Compound	System	Method	Shortest Re–O bond length (central atom to ligand) [Å]	Maximum centre-to-ligand Re–O distance [Å]	r(Re-F) [Å]	θ_min(F–Re–O) [deg]	θ_max(F–Re–O) [deg]	Smallest O–Re–O bond angle [deg]
gaseous ReO3F⁻	doublet, anion of: fluorotrioxorhenium	ωB97X-D3(BJ)	1.724	1.729	1.943	95	130	108